Ga5Zn6Ca3 [Immm, No. 71] | DFT-PBEsol | mean linear thermal expansion coefficient at 300 K (full QHA, PBEsol): 24.1 ppm/K | proportion of the expansion from γ > 0 modes offset by γ < 0 modes at 300 K in PBEsol: 0.0 % | mismatch between the PBEsol mean linear thermal expansion coefficient at 300 K and 21 × 10⁻⁶ K⁻¹: 0.2 ppm/K
Li2Si2O5 [Pbcn] | DFT (r2SCAN) | bulk elastic modulus: 76 GPa
Ca2TaN3 [C2/m] | DFT (r2SCAN) | cell volume per atom: 13 Å^3/atom
TiO5S [Cc, No. 9] | r2SCAN+D4 | total magnetic moment per atom: 0.0 Bohr magnetons per atom
Pd2Bi [I4/mmm] | DFT-PBE | total magnetic moment per atom: 0.0 Bohr magnetons per atom
Nb2W2Al11 [C2/m] | DFT-PBE | formation enthalpy: -0.3 eV atom⁻¹
Pt3La [Pm-3m, No. 221] | DFT (r2SCAN) | ρ: 16.07 g/cc | E_hull (compound itself excluded from the hull): 141 meV per atom | cohesive energy Ec: 6.13 eV atom⁻¹ | electronic DOS g(EF): 0.58 per eV per atom
ScLi12F15 [C2/m, No. 12] | DFT (r2SCAN) | shear modulus μ: 49 GPa | elastic modulus: 120 GPa
K2SiF6 [P-3m1, No. 164] | DFT (r2SCAN) | total magnetic moment per atom: 0.0 Bohr magnetons per atom
SnYGe [Cmcm, No. 63] | DFT (r2SCAN) | solar absorptance of a flat surface: 41 % | plasmonic quality factor −ε1/ε2 at 555 nm: 0.11 | spectral reflectance at 555 nm: 55 % | daylight transmittance at a film thickness of 10 nm: 28 % | reflectance difference between polarizations at 555 nm: 9 points
Be2Ir [I4/mmm, No. 139] | DFT-PBEsol | ρ: 11.70 g/cc | electronic DOS g(EF): 0.20 per eV per atom
HfSb [P63/mmc, No. 194] | DFT (r2SCAN) | formation enthalpy: -0.6 eV atom⁻¹
NiLa [Cmcm, No. 63], element: Ni | r2SCAN, with a core hole | average Ni 2p3/2 binding energy (core-hole method): 852.32 eV | largest Ni 2p3/2 core-level shift between any two sites: 0.00 eV
BeLi2Si [R-3m, No. 166] | DFT-PBEsol | intrinsic resistivity at 300 K: 26 uOhm cm
SnI2 [P-3m1, No. 164] | optB86b-vdW | calculated band gap: 1.7 eV; vs lab value: SnI2 (C2/m): band gap 2.4 eV
AgPO3 [P212121, No. 19] | r2SCAN+rVV10 | dn_avg/dP: 29.12 10⁻³ per GPa | maximum M2 (longitudinal acoustic mode): 32.55 10⁻¹⁵ s³/kg | max. Brillouin FOM (n⁷p²/ρv): 347 10⁻⁹ m² s/kg
IrNa4Ge [I422, No. 97] | DFT (r2SCAN) | total magnetic moment per atom: 0.0 Bohr magnetons per atom
AuScCl4 [C2/c] | r2SCAN+rVV10 | dn_avg/dP: 71.78 10⁻³ per GPa | highest photoelastic stress coefficient: 50.5 per TPa | maximum M2 (longitudinal acoustic mode): 181.26 10⁻¹⁵ s³/kg | max. Brillouin FOM (n⁷p²/ρv): 1211.9 10⁻⁹ m² s/kg
SrCsAs [P4/nmm, No. 129] | r2SCAN+rVV10 | ρ: 4.04 g/cc | E_hull (compound itself excluded from the hull): -60 meV per atom | cohesive energy Ec: 2.95 eV atom⁻¹
ZnCaCs2F6 [Fm-3m, No. 225] | DFT (r2SCAN) | ρ: 4.87 g/cc | E_hull (compound itself excluded from the hull): 12 meV per atom | cohesive energy Ec: 4.28 eV atom⁻¹
CsSbO2 [Pbcm] | hybrid DFT (HSE06) | calculated band gap: 4.1 eV
Rh2PbBi [P-6m2] | linear response in PBEsol | λe-ph: 0.36
PbTh3Sb2 [P-3m1, No. 164] | DFT-PBEsol | ω_log: 10.0 meV | product λ⟨ω²⟩ of EPC constant and mean square phonon frequency: 38 meV²
Ir2CsAs2 [I4/mmm, No. 139] | DFT (r2SCAN) | formation enthalpy: -0.6 eV atom⁻¹